slab model of the orthorhombic Pca21 HfO2 (001) surface (free-standing, 6 cation layers), polar c axis, 1×2 cell, 2 OH⁻ on the P+ face and 2 H⁺ on the P− face, 2 La_Hf + 1 V_O per 52 Å² cell, La in the outermost cation layer of the P+ face by PBEsol on r2SCAN+rVV10 geometries (remark: not checked against measurements) -> solution energy (taking up hexagonal La2O3 and giving off monoclinic HfO2) -0.759 eV per La
gas-phase reaction [Al(tBu)3]2 → 2 Al(tBu)3 by ωB97M-V//PBE0-D3(BJ) (remark: the dimer is a loose pair) -> dissociation enthalpy at 298 K 48.4 kJ/mol, Gibbs energy of reaction at 298 K and 1 bar -10 kJ/mol, Gibbs energy of reaction at 500 K and 1 bar -53 kJ/mol, Gibbs energy of reaction at 700 K and 1 bar -95 kJ/mol
the gas-phase ligand exchange WO2Cl2 + SiH3N(CH3)2 → WO2(N(CH3)2)Cl + SiH3Cl by CCSD(T)//ωB97X-D3(BJ) (remark: not checked against measurements; its basis overbinds saddles with such heavy atoms, so the barrier is probably too low) -> activation enthalpy at 298 K (from separated reactants, singlet path) 3.6 kJ/mol
gas-phase reaction SnCl3Br → SnCl2Br + Cl by PBE0-D3(BJ) -> bond dissociation enthalpy at 298 K 338.2 kJ/mol, reaction entropy at 298 K and 1 bar 147 J/(mol K)
H-terminated Si(001)-(2×1), reaction H(g) + H* → H2(g) (abstraction by a radical) at a surface Ge atom next to Ge, surface cell area 2.36 nm² by HSE06-D3(BJ)//r2SCAN+rVV10 with a ωB97M-V cluster correction (remark: not checked against measurements) -> reaction energy (from the separated reactants to the separated products) -1.41 eV, reaction energy (from the separated reactants to the adsorbed products, before desorption) -1.44 eV, desorption energy of the gaseous product 0.03 eV
CdTe (cadmium telluride) (space group No. 216), slip by 1/2[1-10] on the (111) plane, shuffle-set slip, in-plane biaxial strain of −2% (negative = compressive) by PBEsol on r2SCAN geometries (remark: not checked against measurements) -> unstable stacking fault energy (relaxed only along the normal) 417 mJ/m²
one lithium atom on a free-standing graphene sheet with a double-vacancy defect by r2SCAN+rVV10 (remark: not checked against measurements) -> barrier to pass through the sheet from where it lands 1.38 eV
Si2N2O (space group Cmc21), O on N's site next to a vacancy of Si, charge 0, spin 1/2, about C1 symmetry, nucleus: Si with 1 O at 1.62 Å and 3 N at 1.70 to 1.89 Å, 3.08 Å from the atom with the most spin by DD-PBE0 on HSE06 geometries -> net spin on the atom (in its Voronoi cell) 0.017 electrons
(0001)-oriented beta-Si3N4 with surface concentrations of 6.0 NH2/nm2 and 6.0 NH/nm2, reaction N-SiH3* + N → N-SiH2* + NH (hydrogen abstraction by a radical; following N-H* + SiH3(NiPr2) → N-SiH3* + HNiPr2; the grafted Si is bonded to one NH of the surface), 1.50 nm² surface cell by r2SCAN+rVV10 (remark: not checked against measurements; no other adsorption site was searched) -> adsorption energy before reaction (negative if bound) -0.12 eV
wz-GaN with a cation-site B concentration of 8.33%, biaxially strained (+1%) (0001) film, single Ga44B4N48 SQS, coherent polarization reversal through the layered hexagonal phase by DFT (PBEsol) -> spontaneous polarization (half the charge switched along c) 134.2 μC/cm²
amorphous In-Ga-Zn oxide (In:Ga:Zn = 1:3:2), O atom (bonded to 1 In, 2 Ga and 1 Zn; to 2 Ga and 1 Zn without the defect; 3.25 Å from the defect) at an O vacancy holding two H (charge 0; as two H on metals; the missing O was bonded to 2 In, 1 Ga and 1 Zn; nearest metals In at 1.6 Å, Ga at 1.8 Å, Zn at 2.7 Å, In at 3.3 Å and Ga at 3.8 Å) by LAK on r2SCAN geometries (remark: such values missed their lab check; a learned potential made the glass; the structure isn't a minimum in HSE06; includes a lasting rearrangement of the glass) -> quadrupole coupling C_Q of ¹⁷O 3.03 MHz
amorphous HfO2 surface at a coverage of 6.7 OH per nm², Cl atom (bonded to Ta) of intact adsorbed TaCl5, adsorbed at a surface density of 0.84 × 10¹⁴ per cm² by r2SCAN ΔSCF on r2SCAN+rVV10 geometries (remark: its lab check passed, but had no case like this; one small patch, and a learned potential made the glass; a bond of the surface opens) -> core-level Cl 2p3/2 binding energy (from the vacuum level of the adsorbate-free surface, calibrated to one measured line) 203.72 eV
Co(0001) slab with an adatom, reaction CoCl2(CO)2* → CoCl2(CO)2(g) at the added Co atom (originally bonded to 3 Co), surface unit cell of 1.31 nm² by r2SCAN+rVV10 (remark: not checked against measurements; a state may be metastable; another spin state is close in energy) -> desorption energy of the etch product 4.52 eV
O_i defect in a TaN(001)/a-Al2O3/TaN(001) capacitor stack with an added O areal density of 4.8 nm⁻², 2.0 Å from the outermost electrode layer at interface 2, areal density 8.0×10¹³ cm⁻² by DFT (PBEsol) (remark: one site in one model; the defect moves or rebonds away from this site) -> number of Bader electrons that the electrode gains from the defect -0.73, Bader charge of the O atom -1.14 e
gaseous PH(NHMe)2, name: bis(methylamino)phosphine by ωB97X-D3(BJ) -> P-H distance (center to ligand) 1.420 Å, P-N distance (center to ligand) 1.692 Å, H-P-N angle 95 degrees, N-P-N angle 112 degrees
EtI adsorbed on 4H-SiC(0001), with one OH on each top Si atom, coverage 1.02 per nm², intact by r2SCAN+rVV10 (remark: an idealized termination) -> shortest nonbonded distance from adsorbate I to surface H 3.16 Å, largest change in I-C bond length on adsorption 0.005 Å, largest change in C-H bond length on adsorption 0.002 Å, largest change in C-C bond length on adsorption 0.000 Å